Simulation summary

Co5CuAl4 (space group P4/mmm) | PBEsol | C13: 145.2 GPa | C33: 299.0 GPa | C44: 154.0 GPa | largest local spin magnetic moment μ$_{spin}$: 0.397 μ_B | Poisson's ratio (Voigt–Reuss–Hill average): 0.251
hexagonal PtSSe (space group P6$_3$mc) | r²SCAN+rVV10 | C13: 22.87 GPa | C33: 34.28 GPa | C44: 15.12 GPa | Poisson's ratio (Voigt–Reuss–Hill average): 0.257
Sr5PbSe6 (space group P-31m) | PBEsol | C13: 26.26 GPa | C33: 95.65 GPa | C44: 30.55 GPa | Poisson's ratio (Voigt–Reuss–Hill average): 0.263 | aggregate compressional wave velocity V$_P$: 3.933 km/s | transverse sound velocity v$_t$ of the polycrystalline aggregate: 2.231 km/s
Al3PAs2 (space group I-4m2) | PBEsol | C13: 58.24 GPa | C33: 113.7 GPa | C44: 53.69 GPa | Poisson's ratio (Voigt–Reuss–Hill average): 0.272 | empirically estimated Vickers hardness: 6.253 GPa | aggregate compressional wave velocity V$_P$: 6.346 km/s
tetragonal CuRuNb (space group I4mm) | r²SCAN | C13: 153.5 GPa | C33: 353.4 GPa | C44: 77.41 GPa | Poisson's ratio (Voigt–Reuss–Hill average): 0.359
tetragonal MgPb$_4$S$_5$ (space group I4) | PBEsol | C13: 17.90 GPa | C33: 119.2 GPa | C44: 17.07 GPa | Poisson's ratio (Voigt–Reuss–Hill average): 0.277 | aggregate compressional wave velocity V$_P$: 3.699 km/s | transverse sound velocity v$_t$ of the polycrystalline aggregate: 2.053 km/s
rhombohedral Al$_4$ZnAs$_4$Se (space group R3m) | r²SCAN | C13: 36.97 GPa | C33: 146.2 GPa | C44: 36.66 GPa | Poisson's ratio (Voigt–Reuss–Hill average): 0.261 | aggregate compressional wave velocity V$_P$: 5.671 km/s | transverse sound velocity v$_t$ of the polycrystalline aggregate: 3.226 km/s
tetragonal Ni$_5$Rh$_3$ (space group I$\bar{4}$m2) | PBEsol | C13: 192.5 GPa | C33: 349.9 GPa | C44: 147.0 GPa | largest local spin magnetic moment μ$_{spin}$: 0.638 μ_B | Poisson's ratio (Voigt–Reuss–Hill average): 0.303 | aggregate compressional wave velocity V$_P$: 6.025 km/s